Within PET-MAD-S 1.6 (machine-learned potential), an isolated sheet of Mo2 S3 Se1 (in-plane ε$_{xx}$ = ε$_{yy}$ = +1%) is found to have an energy relative to the unstrained cell of 2.872 meV/atom and a mean in-plane stress, positive in tension of 1.496 N/m.

TaVMoO8 (Cm) was studied in r2SCAN+rVV10, where its hole mass (harmonic mean over directions) equals 2.285 m_e.

Within r2SCAN meta-GGA, Co1 Ge1 Pt1 Si1 (#4) (remark: doubtful: it includes the strain energy of another functional's geometry) is found to have an energy of formation of -0.19 eV per atom.

Cu2 S1 Se1 (#156) (pressurized to 10 GPa) was studied in DFT (PBE), where its lattice constant a equals 3.755 Å, its lattice constant c equals 16.47 Å, its density equals 5.898 g/cm³, its mean distance to the nearest neighbour equals 2.233 Å, its shortest distance from Cu to its first shell of neighbours equals 2.198 Å and its longest distance from Cu to its first shell of neighbours equals 2.323 Å.

Co2 Fe5 (#69) ((001) biaxial strain, ε = -1.2%) was studied in DFT (PBE), where its longest distance from Fe to its first shell of neighbours equals 2.478 Å and its strain normal to the (001) plane equals 0.826 %.

Within PET-OMat-S (machine-learned potential), C1 Ru1 Zr1 (#189) ((11$\bar{2}$0) biaxial strain, ε = -1.2%) is found to have an energy relative to the unstrained cell of 5.618 meV/atom and a mean in-plane stress, positive in tension of -5.817 GPa.

AlGaN2 (P4/mmm) was studied in DFT (PBEsol), where its bulk modulus equals 249 GPa.

Within vdW-DF-C09, Ga2 In2 Se3 Te1 (#42) ([010]–[001] shear strain: +1.8%) is found to have an energy relative to the unstrained cell of 0.369 meV/atom and a shear stress of 0.264 GPa.

Li1 Mo1 Na1 O6 Zr1 (#146) was studied in DFT (PBEsol), where its density equals 4.467 g/cm³, its mean distance to the nearest neighbour equals 1.968 Å, its lattice constant a equals 5.414 Å, its lattice constant c equals 13.76 Å and its mean distance from the Zr site to its 3 nearest neighbours equals 1.989 Å.

As2 S2 Sn1 Ti1 (#44) was studied in optB88-vdW, where its theoretical band gap equals 0.00 eV.

Br1 I1 K2 (#123) ([100]–[001] shear strain: +2.25%) was studied in DFT-LDA, where its energy relative to the unstrained cell equals 0.341 meV/atom and its shear stress equals 0.152 GPa.

Within PET-OMAD-S (machine-learned potential), Hf1 N6 Ti2 W3 (#156) ((0001) biaxial strain, ε = +2%) is found to have a volume of 10.3 Å³ per atom.

Within DFT (PBEsol), Pd1 Si4 Ti3 (#6) is found to have a volume of 14.5 Å³ per atom.

Within PET-OMAD-S (machine-learned potential), rutile (TiO$_2$) is found to have an energy relative to the Pbcn structure of 2.44 meV/atom.

Ag2ClBr (P3m1) was studied in HSE06 hybrid DFT, where its theoretical smallest direct gap equals 2.467 eV.

Within PET-MAD-S 1.6 (machine-learned potential), C3 Si2 Ta1 (#156) is found to have a lowest optical phonon at the zone centre (negative if imaginary) of 132.1 cm⁻¹.